We ran SevenNet-0 (machine-learned potential) on tetragonal AgNi₃Al₄ intermetallic (space group P4/mmm, no. 123) and found that its elastic constant C44 is 57.38 GPa, its Poisson's ratio (Hill average) is 0.388, its longitudinal speed of sound in a polycrystal is 5.526 km/s, its transverse speed of sound in a polycrystal is 2.361 km/s and its elastic Debye temperature is 336.8 K.
We ran BLYP on orthorhombic Sb₅B₂P₅As₂ (space group Imm2, no. 44) (constrained to the In₅B₂P₅As₂ lattice) and found that its density of states within about 0.4 eV of the Fermi level is 0.409 states/eV per atom.
We ran PET-MAD-S 1.6 (machine-learned potential) on triclinic C₁₁H₂₄Cl₆Al₂Te₂ (space group P1̄, no. 2) (remark: doubtful: it includes the strain energy of another functional's geometry) and found that its formation energy is -0.42 eV per atom.
We ran rVV10 on Mo4S2Te3Se3 (space group Pm) and found that its calculated band gap is 0.54 eV.